Computed values

When an O atom (bonded to 1 In and 2 Ga; 2.89 Å from the defect) at an O vacancy holding one H (charge -1; as H on metal; the missing O was bonded to 1 In, 1 Ga and 1 Zn; nearest metals Ga at 1.8 Å, Zn at 1.9 Å, In at 2.6 Å, Ga at 2.8 Å and Ga at 3.4 Å) in low-density a-InGaZnO4 (ρ = 5.53 g/cm³) is calculated with HSE06 on r2SCAN geometries (remark: such values missed their lab check; a learned potential made the glass; metals trap two of the electrons, and in HSE06 such forms are almost never as stable as charge +1), the quadrupole coupling C_Q of ¹⁷O is 6.40 MHz.
We ran LAK on r2SCAN geometries on an O atom (bonded to 3 In and 1 Zn at 1.93 to 2.27 Å) in amorphous InGaZnO_x (In/Ga/Zn molar ratio 2/2/1) (no defects, quench #3) (remark: such values missed their lab check; a learned potential made the glass) and found that its quadrupole coupling C_Q of ¹⁷O is 1.37 MHz.
We ran HSE06 on r2SCAN geometries on an O atom (bonded to 1 In and 2 Ga; 3.38 Å from the defect) at interstitial H (charge +1; as a hydroxyl; nearest metals In at 2.5 Å, Ga at 2.5 Å, In at 2.6 Å, Ga at 3.0 Å and Ga at 3.0 Å) in amorphous In-Ga-Zn oxide (In:Ga:Zn = 1:2:1) (remark: such values missed their lab check; a learned potential made the glass; includes a lasting rearrangement of the glass) and found that its quadrupole coupling C_Q of ¹⁷O is 6.69 MHz.
When an O atom (bonded to 1 In and 2 Ga at 1.84 to 2.09 Å) in amorphous In-Ga-Zn oxide (In:Ga:Zn = 1:3:2) (defect-free, quenched sample 4) is calculated with LAK on r2SCAN geometries (remark: such values missed their lab check; a learned potential made the glass), the quadrupole coupling C_Q of ¹⁷O is 5.09 MHz.
We ran HSE06 on r2SCAN geometries on an O atom (bonded to 3 In and 1 Ga; 3.94 Å from the defect) at interstitial H (charge +1; as a hydroxyl; nearest metals Ga at 2.5 Å, Zn at 2.5 Å, Zn at 2.6 Å, Zn at 2.7 Å and In at 2.8 Å) in amorphous In-Ga-Zn oxide (In:Ga:Zn = 1:1:4) (remark: such values missed their lab check; a learned potential made the glass) and found that its quadrupole coupling C_Q of ¹⁷O is 2.18 MHz.
When an O atom (bonded to 2 In and 1 Ga; 2.78 Å from the defect) at an O vacancy holding two H (charge +2; as one H on metal and a hydroxyl; the missing O was bonded to 2 In, 1 Ga and 1 Zn; nearest metals Ga at 1.9 Å, Zn at 2.4 Å, In at 2.7 Å, In at 3.0 Å and In at 3.7 Å) in amorphous InGaZnO_x (In/Ga/Zn molar ratio 3/2/1) is calculated with HSE06 on r2SCAN geometries (remark: such values missed their lab check; a learned potential made the glass), the quadrupole coupling C_Q of ¹⁷O is 5.19 MHz.
We ran r2SCAN with semicore states on an O atom (bonded to 2 In, 1 Ga and 1 Zn at 1.99 to 2.20 Å) in amorphous InGaZnO_x (In/Ga/Zn molar ratio 1/1/2) (no defects, quench #6) (remark: such values missed their lab check; a learned potential made the glass) and found that its quadrupole coupling C_Q of ¹⁷O is -2.73 MHz.
We ran LAK on r2SCAN geometries on an O atom (bonded to 2 In and 2 Zn; 3.32 Å from the defect) at interstitial H (charge -1; as a hydroxyl; nearest metals Ga at 2.3 Å, Zn at 2.5 Å, In at 2.7 Å, In at 2.8 Å and Zn at 2.8 Å) in amorphous InGaZnO_x (In/Ga/Zn molar ratio 2/1/1) (remark: such values missed their lab check; a learned potential made the glass; it may ionize in a larger cell; metals trap two of the electrons, and in HSE06 such forms are almost never as stable as charge +1; includes a lasting rearrangement of the glass; the sign means little, as η is near 1) and found that its quadrupole coupling C_Q of ¹⁷O is 1.43 MHz.
We ran r2SCAN with semicore states on an O atom (bonded to 2 Ga and 2 Zn at 1.91 to 2.04 Å) in amorphous InGaZnO_x (In/Ga/Zn molar ratio 4/2/3) (no defects, quench #5) (remark: such values missed their lab check; a learned potential made the glass) and found that its quadrupole coupling C_Q of ¹⁷O is -2.31 MHz.
We ran HSE06 on r2SCAN geometries on an O atom (bonded to 4 In at 2.17 to 2.30 Å) in amorphous In-Ga-Zn oxide (In:Ga:Zn = 10:1:1) (defect-free, quenched sample 2) (remark: such values missed their lab check; a learned potential made the glass) and found that its quadrupole coupling C_Q of ¹⁷O is 3.43 MHz.
We ran HSE06 on r2SCAN geometries on an O atom (bonded to 2 Ga and 1 Zn at 1.84 to 1.92 Å) in amorphous InGaZnO_x (In/Ga/Zn molar ratio 2/3/1) (no defects, quench #2) (remark: such values missed their lab check; a learned potential made the glass) and found that its quadrupole coupling C_Q of ¹⁷O is 5.27 MHz.
We ran LAK on r2SCAN geometries on an O atom (bonded to 2 In and 2 Zn at 1.89 to 2.32 Å) in amorphous InGaZnO_x (In/Ga/Zn molar ratio 5/1/3) (no defects, quench #3) (remark: such values missed their lab check; a learned potential made the glass) and found that its quadrupole coupling C_Q of ¹⁷O is 0.48 MHz.
We ran LAK on r2SCAN geometries on an O atom (bonded to 3 Ga; 3.46 Å from the defect) at interstitial H (charge -1; as a hydroxyl; nearest metals Ga at 2.4 Å, Ga at 2.6 Å, Ga at 2.7 Å, Ga at 2.8 Å and Ga at 2.9 Å) in Ga2O3 with an amorphous structure (remark: such values missed their lab check; a learned potential made the glass; metals trap two of the electrons, and in HSE06 such forms are almost never as stable as charge +1; includes a lasting rearrangement of the glass) and found that its quadrupole coupling C_Q of ¹⁷O is 5.86 MHz.
When an O atom (bonded to 3 In and 1 Zn; 2.82 Å from the defect) at an O vacancy holding two H (charge +2; as one H on metal and a hydroxyl; the missing O was bonded to 3 In; nearest metals In at 2.1 Å, In at 2.1 Å, In at 2.3 Å, In at 3.4 Å and In at 3.6 Å) in amorphous In-Zn oxide (In:Zn = 5:1) is calculated with LAK on r2SCAN geometries (remark: such values missed their lab check; a learned potential made the glass; includes a lasting rearrangement of the glass), the quadrupole coupling C_Q of ¹⁷O is 2.82 MHz.
When an O atom (bonded to 1 Ga and 2 Zn; 3.07 Å from the defect) at an O vacancy holding one H (charge +1; as H on metal; the missing O was bonded to 2 Ga and 2 Zn; nearest metals Ga at 1.8 Å, Zn at 2.0 Å, Ga at 2.5 Å, Zn at 2.7 Å and Zn at 2.9 Å) in amorphous Ga-Zn-O with Ga:Zn = 1:1 is calculated with HSE06 on r2SCAN geometries (remark: such values missed their lab check; a learned potential made the glass), the quadrupole coupling C_Q of ¹⁷O is -4.29 MHz.
When an O atom (bonded to 2 In and 2 Ga at 1.91 to 2.37 Å) in amorphous In-Ga-O with In:Ga = 3:1 (no defects, quench #3) is calculated with DFT (r2SCAN) (remark: such values missed their lab check; a learned potential made the glass), the quadrupole coupling C_Q of ¹⁷O is 3.28 MHz and the field-gradient asymmetry η is 0.36.
When an O atom (bonded to 2 In and 1 Ga at 1.85 to 2.15 Å) (the lower in coupling of 2 such) in amorphous In-Ga-O with In:Ga = 2:1 (no defects, quench #2) is calculated with LAK on r2SCAN geometries (remark: such values missed their lab check; a learned potential made the glass), the quadrupole coupling C_Q of ¹⁷O is 4.10 MHz.
When an O atom (bonded to 1 Ga and 2 Zn; 3.15 Å from the defect) at interstitial H (charge -1; as a hydroxyl; nearest metals Ga at 2.3 Å, Ga at 2.5 Å, Ga at 2.6 Å, Zn at 3.1 Å and Zn at 3.1 Å) in amorphous Ga-Zn-O with Ga:Zn = 1:2 is calculated with DFT (r2SCAN) (remark: such values missed their lab check; a learned potential made the glass; metals trap two of the electrons, and in HSE06 such forms are almost never as stable as charge +1), the quadrupole coupling C_Q of ¹⁷O is 4.62 MHz and the field-gradient asymmetry η is 0.09.
We ran DFT (r2SCAN) on an O atom (bonded to 1 Ga and 2 Zn; to 2 Ga and 2 Zn without the defect; 2.14 Å from the defect) at an O vacancy (charge +2; the missing O was bonded to 1 In, 1 Ga and 2 Zn; nearest metals Zn at 2.1 Å, Zn at 2.1 Å, In at 2.4 Å, Ga at 2.6 Å and In at 3.0 Å) in amorphous InGaZnO_x (In/Ga/Zn molar ratio 2/1/3) (remark: such values missed their lab check; a learned potential made the glass) and found that its quadrupole coupling C_Q of ¹⁷O is 4.62 MHz and its field-gradient asymmetry η is 0.77.
When an O atom (neighbours In at 2.01 Å (which has 5 O), In at 2.06 Å (5 O), In at 2.08 Å (6 O); 2.86 Å from the defect) at an O vacancy holding one H (charge +1; as H on metal; the missing O was bonded to 3 In; nearest metals In at 2.0 Å, In at 2.1 Å, In at 2.2 Å, In at 3.2 Å and Ga at 3.6 Å) in amorphous In-Ga-Zn oxide (In:Ga:Zn = 3:1:1) is calculated with LAK on r2SCAN geometries (remark: such values missed their lab check; a learned potential made the glass), the quadrupole coupling C_Q of ¹⁷O is 4.03 MHz and the field-gradient asymmetry η is 0.70.
We ran DFT (r2SCAN) on an O atom (bonded to 3 In at 2.02 to 2.17 Å) in In2O3 with an amorphous structure (no defects, quench #2) (remark: such values missed their lab check; a learned potential made the glass; the sign means little, as η is near 1) and found that its quadrupole coupling C_Q of ¹⁷O is 4.23 MHz and its field-gradient asymmetry η is 0.99.
We ran DFT (r2SCAN) on an O atom (bonded to 1 In and 3 Zn; 3.89 Å from the defect) at interstitial H (charge -1; as a hydroxyl; nearest metals Zn at 2.4 Å, Ga at 2.4 Å, Zn at 2.6 Å, Ga at 2.9 Å and Zn at 3.2 Å) in amorphous InGaZnO_x (In/Ga/Zn molar ratio 1/3/6) (remark: such values missed their lab check; a learned potential made the glass; it may ionize in a larger cell; metals trap two of the electrons, and in HSE06 such forms are almost never as stable as charge +1) and found that its quadrupole coupling C_Q of ¹⁷O is -1.77 MHz and its field-gradient asymmetry η is 0.84.
When an O atom (bonded to 1 In and 2 Ga; 2.62 Å from the defect) at interstitial H (charge -1; as H on metal; nearest metals Ga at 1.7 Å, In at 2.0 Å, Ga at 3.3 Å, In at 3.3 Å and In at 3.4 Å) in amorphous In-Ga-O with In:Ga = 1:1 is calculated with DFT (r2SCAN) (remark: such values missed their lab check; a learned potential made the glass; usually not the lowest form at this charge), the quadrupole coupling C_Q of ¹⁷O is 6.43 MHz and the field-gradient asymmetry η is 0.19.